Computed values

## *CF2 → *CF + *F over Rh(100)
r²SCAN+rVV10//rev-vdW-DF2 results
remark: the same calculation in rev-vdW-DF2 missed its lab check
activation energy (Ea) relative to the adsorbed reactant state: 0.27 eV

## the reaction Ru(chd)(CO)3* → Ru(cyclo[CH2CHCHCHCHCH])(CO)3* + H* on Ru(10-15) precovered with 5.9 CO per nm², 1.69 nm² cell, chd: 1,3-cyclohexadiene
RPBE//rev-vdW-DF2 results
remark: the barrier may be far too high, as the path may not begin at the reactant's lowest pose
activation energy (Ea) relative to the adsorbed reactant state: 2.26 eV

## dissociation of adsorbed Ru(CH3C(CH)C(CH2)CH3) into adsorbed Ru and adsorbed CH3C(CH)C(CH2)CH3 on Al/Ru-terminated RuAl(110)
r²SCAN+rVV10//rev-vdW-DF2 results
remark: the same calculation in rev-vdW-DF2 missed its lab check; the slab's lower magnetic state isn't used
activation energy (Ea) relative to the adsorbed reactant state: 0.73 eV

## breakdown of HCOOH* into HCO* and OH* on an Mo(321) surface carrying a preadsorbed Br layer of 6.3 atoms per nm², surface cell area 1.11 nm²
rev-vdW-DF2 results
remark: this method missed its lab check on clean surfaces' barriers
activation energy (Ea) relative to the adsorbed reactant state: 0.23 eV
activation energy of the reverse reaction from the separately adsorbed products: 1.80 eV
transition-state destabilization relative to the clean surface, both energies referenced to the gas (positive = less stable): 0.85 eV

## dissociation of adsorbed Al(N(CH3)2)F into adsorbed AlF and N(CH3)2 on Al-terminated NiAl(100)
r²SCAN+rVV10//rev-vdW-DF2 results
remark: the same calculation in rev-vdW-DF2 missed its lab check
activation energy (Ea) relative to the adsorbed reactant state: 1.03 eV

## reaction Ir(CH2CH)(C2H4)(acac)* → Ir(C2H4)(acac)* + CH2CH* on Ir(100), acac: acetylacetonate
r²SCAN+rVV10//rev-vdW-DF2 results
remark: the same calculation in rev-vdW-DF2 missed its lab check
activation energy (Ea) relative to the adsorbed reactant state: 0.87 eV

## reaction Co(Me-amd)* → Co* + Me-amd* on Co/Si-terminated CoSi2(110), Me-amd: N,N'-dimethylacetamidinate
optB88-vdW//rev-vdW-DF2 results
remark: the same calculation in rev-vdW-DF2 missed its lab check
activation energy (Ea) relative to the adsorbed reactant state: 0.49 eV

## reaction Ni(dmap)2* → Ni(CH3N(CH3)CH2C(CH3)O)(dmap)* + H* on Ni/Si-terminated NiSi(111) precovered with 3.9 CH3 per nm², 1.54 nm² cell, dmap: 1-dimethylamino-2-propoxide
optB88-vdW//rev-vdW-DF2 results
remark: the same calculation in rev-vdW-DF2 missed its lab check on clean surfaces' barriers; a bond is so stretched that an adsorbate may be little more than its pieces; the barrier may be far too high, as the path may not begin at the reactant's lowest pose; the layer rearranges into a higher form than its reference, and a lower one may exist
activation energy (Ea) relative to the adsorbed reactant state: 3.30 eV

## reaction Ti(N(CH3)2)3(Cp)* → Ti(CH3NCH2)(N(CH3)2)2(Cp)* + H* on Si-terminated C54-TiSi2(111) precovered with 8.8 Si per nm², surface cell area 1.82 nm²
RPBE//rev-vdW-DF2 results
remark: the barrier may be too high, as the path starts above the reactants' lowest state; the search may have missed a lower arrangement of the layer; the reactant is unbound in this method, so this means little
activation energy (Ea) relative to the adsorbed reactant state: 0.88 eV